{"formula": "alpha-Al2O3", "sg": "R-3c", "case": "Cu_i center, charge +3, spin 1, about S6 symmetry, nucleus: Al with 6 O at 1.81 to 2.12 Å, 3.73 Å from the atom with the most spin, mean of 6 alike", "xc": "DD-PBE0 on HSE06 geometries", "remark": "the isotropic part lacks core polarization", "isotropic ²⁷Al HFCC [MHz]": -0.34, "²⁷Al anisotropic hyperfine constant b (A∥ = a + 2b) [MHz]": 0.55}